CoMo₃ (Pm3̄n) | GAM | net magnetic moment: 0.52 μB/atom